RbBa4Au5 [Cmcm, orthorhombic] by PBE => average volume per atom 35.1 Å³ per atom